At the r²SCAN on HSE06 geometries level, ruthenium substituting for aluminum in AlN (charge +2, spin 1/2, about Cs symmetry, nucleus: Al with 4 N at 1.86 to 1.96 Å, 3.18 Å from the atom with the most spin, mean of 2 alike) (remark: the isotropic part lacks core polarization) shows a ²⁷Al isotropic hyperfine coupling constant of 16.2 MHz and a ²⁷Al anisotropic hyperfine constant b (A∥ = a + 2b) of 2.31 MHz. According to PBEsol on HSE06 geometries, Cl on O's site next to Zr on Al's site in alpha-Al2O3 in R-3c (charge 0, spin 1, about C1 symmetry, nucleus: Al with 6 O at 1.82 to 2.00 Å, 3.72 Å from the atom with the most spin) (remark: the ground state is unsure; the isotropic part lacks core polarization) has a ²⁷Al isotropic hyperfine coupling constant of 15.5 MHz and a ²⁷Al anisotropic hyperfine constant b (A∥ = a + 2b) of 0.58 MHz.